First-principles data

We ran PW91 on L12 Pt3Sn in Pm-3m (-2.25% biaxial strain in the (110) plane) and found that its lowest zone-center optical phonon frequency (negative if imaginary) is 65.70 cm⁻¹.
We ran DFT-PBE on trigonal InGaAl₂N₄ in P3m1, #156 and found that its lowest zone-center optical phonon frequency (negative if imaginary) is 83.20 cm⁻¹.
We ran DFT-PBEsol on trigonal Mg₃SbBi in P3m1, #156 (biaxial ε_∥ = +0.8%, (0001) plane) and found that its lowest zone-center optical phonon frequency (negative if imaginary) is 63.15 cm⁻¹.
We ran AM05 on monoclinic TlBiTeSe in C2/m, #12 and found that its lowest zone-center optical phonon frequency (negative if imaginary) is 37.17 cm⁻¹.
When beta-MoSi2 in P6222 (+3% biaxial strain in the (0001) plane) is calculated with DFT-PBE, the lowest zone-center optical phonon frequency (negative if imaginary) is 185.0 cm⁻¹.
When ZrGeO4 in P21/c is calculated with rigid-ion Morse (force field), the lowest zone-center optical phonon frequency (negative if imaginary) is 166.1 cm⁻¹.
We ran MACE-MPA-0+D3(BJ) (machine-learned potential) on monoclinic LuScTa₂O₈ in P2, #3 and found that its lowest zone-center optical phonon frequency (negative if imaginary) is 93.31 cm⁻¹.
When tetragonal RuPt₂Ni in P4/mmm, #123 (-1.2% uniaxial deformation along [110]) is calculated with DFT-PBEsol, the lowest zone-center optical phonon frequency (negative if imaginary) is 114.1 cm⁻¹.
When trigonal Hg₂SSe in P3m1, #156 (biaxial ε_∥ = -1.2%, (0001) plane) is calculated with DFT-PBEsol, the lowest zone-center optical phonon frequency (negative if imaginary) is 20.85 cm⁻¹.
When anatase-type tin dioxide (+3% [001] uniaxial strain, lateral dimensions fixed) is calculated with DFT (LDA), the lowest zone-center optical phonon frequency (negative if imaginary) is 145.6 cm⁻¹ and the mean high-frequency relative permittivity is 4.238. Experimentally, unstrained SnO2 (rutile, P42/mnm) has an electronic permittivity of 3.92 (low temperature).
When tetragonal Sr₂ScNbO₆ in P4/mmm, #123 is calculated with SevenNet-l3i5 (machine-learned potential), the lowest zone-center optical phonon frequency (negative if imaginary) is -177.2 cm⁻¹.
When CaNbO3 in Pm-3m (at 20 GPa) is calculated with DFT-PBEsol, the lowest zone-center optical phonon frequency (negative if imaginary) is 27.73 cm⁻¹.
We ran DFT-PBE on trigonal lutetium fluoride (LuF₃) in P3̄m1, #164 (-3.6% uniaxial deformation along [0001]) (remark: doubtful) and found that its lowest zone-center optical phonon frequency (negative if imaginary) is 71.67 cm⁻¹.
When rhombohedral Ga₃Al₂P₃Sb₂ in R3m, #160 is calculated with PET-OMat-S (machine-learned potential), the lowest zone-center optical phonon frequency (negative if imaginary) is 37.28 cm⁻¹.
When Sc2O3 in R-3c (on the lattice of In2O3) is calculated with DFT-PBEsol, the lowest zone-center optical phonon frequency (negative if imaginary) is 151.9 cm⁻¹ and the mean high-frequency relative permittivity is 4.865. When unstrained Sc2O3 (Ia-3) is measured, the electronic permittivity is 4 (from n squared).
We ran optB88-vdW on tetragonal CdZnO₂ in P4̄m2, #115 (constrained to the MgZnO₂ lattice) and found that its lowest zone-center optical phonon frequency (negative if imaginary) is 62.38 cm⁻¹.